Formula; Symmetry; System; Functional; Remark; Result; expt.
rock-salt LaAs; Fm-3m; (110) surface, 19.7 Å film; DFT (PBE); -; mean density of states in a window of roughly ±0.2 eV centred on EF 0.219 states/eV per atom; -
FeSi-type AuBe; -; point defect Be_Au^{0}, supercell of 32 atoms, under beryllium-rich conditions; DFT (PBEsol); doubtful; ΔEf 0.3 eV; -
VF2; P42/mnm; (001) surface, 4.9 Å film; DFT (PBEsol); -; specific surface energy 1.1 J m-2; -
trigonal In2CS (11-20); #156; 5.7 Å thick; DFT (PBEsol); -; "avg. NN distance rNN 2.235 Å; distance between the top and bottom atomic planes of the slab 4.084 Å; minimum atomic pair distance r_min 2.099 Å"; -
trigonal Zn6S5Se; #156; point defect Ga_Zn (site 4 of 6), 1 out of 18; DFT (PBE); -; "unit-cell parameter a 3.895 Å; c 19.12 Å; ⟨dNN⟩ (dopant site, 4-fold coordination) 2.505 Å; ΔV_atom/V_atom 1.306 %"; -
trigonal Se; P3221; neutral Se vacancy, 27-atom cell, from the pure elements; DFT (PBEsol); doubtful; ΔEf 1.2 eV; -
monoclinic MgCd3Zn2S6; #5; -; r2SCAN meta-GGA; doubtful: it includes the strain energy of another functional's geometry; ΔHf -1.0 eV/atom; -
monoclinic SnGe2Te3 (010); #8; 4.2 Å thick; HSE06@PBE; -; calculated E_gap 0.9 eV; -
rhombohedral YAlO3 (11-20); #167; 7.9 Å thick; DFT-LDA; -; electron affinity 2.8 eV; -
GeO2; C2221; (110) surface, 4.4 Å film; HSE06@PBE; -; ionization potential (IP) 9.7 eV; -
rutile HfO2 (001); -; 6.4 Å thick; HSE06@PBE; -; electron affinity 1.9 eV; HfO2 (phase not stated): electron affinity 2.5 eV
NbNiSi; F-43m; (110) surface, 9.8 Å film; DFT (PBE); -; vacuum work function 4.6 eV; -